Calculated properties

Mg3Hf2TiN6 (space group C2/m), (100) surface, 6.6 Å film / r2SCAN+D3(BJ)+SOC / electron affinity: 2.87 eV
MgSe4Te2Zn5(10-10) slab (space group P31m, no. 157), 6.2 Å film / PBEsol / surface formation energy: 0.34 J/m2
CsRb3Sr4Sb4 (space group I4mm) / PBEsol / E_f: -0.78 eV/atom
HfIn2O7Si (space group Cm, no. 8) / HSE06 / E_f: -2.46 eV/atom